DFT results

According to DFT (PBE), monoclinic Nb6AsP5 in Cm, no. 8 has a length of lattice vector a of 11.97 Å, a cell length b of 3.369 Å, a c-axis length of 10.07 Å, a theoretical density of 6.704 g/cm^3, an average nearest-neighbour interatomic distance of 2.542 Å and a lattice parameter β (conventional cell) of 106.3 degrees.
At the DFT (PBEsol) level, MgY2C2 in P-6m2 (on the lattice of MgSc2C2) shows a density of states within about 0.2 eV of the Fermi energy of 0.058 states/eV per atom.